First-principles data

Task: estimate the DFT (PBEsol) result for a neutral Au self-interstitial in Sn₃Cu₂Au (#164) (36-atom cell, from the pure elements).
Answer: formation enthalpy 0.44 eV

Task: estimate the r2SCAN+rVV10 result for Sb substituting for Si in Y2Cr2CSi2 (C2/m) (1 in 8).
Answer: density of states within about 0.4 eV of the Fermi energy 0.515 states/eV per atom

Q: What does TM give for Pt on the Si site in wadsleyite (magnesium orthosilicate) (1 in 8)?
A: The net spin magnetic moment per cell is 2 μB and the largest on-site spin moment is 1.002 μB.

Task: estimate the HISS result for K on the Ca site in FeCaSrBaO₆ (#216) (1 in 4).
Answer: net spin magnetic moment per cell 13 μB and largest on-site spin moment 2.902 μB

Task: estimate the PBEsol+DMFT result for TiCrP8 (C2).
Answer: long-time d-shell moment in the paramagnet (maximum over sites) 0.698 μB, max. d-shell μ_inst 2.007 μB and m*/m_band 1.508

Q: What does r2SCAN+SOC give for La substituting for Ca in Sr2CaCu2 (P4/mbm) (1 in 6)?
A: The density of states within about 0.4 eV of the Fermi energy is 0.673 states/eV per atom.

Q: What does hybrid DFT (HSE06) give for the Sn₂AuCu₂Ag(010) surface (#63) (6.3 Å film)?
A: The calculated energy band gap is 0.00 eV.

Task: estimate the DFT (r2SCAN) result for a neutral Pt antisite on the Ni site in Ni₂Pt₃Ba (#191) (36-atom cell).
Answer: density of states within about 0.4 eV of the Fermi energy 0.917 states/eV per atom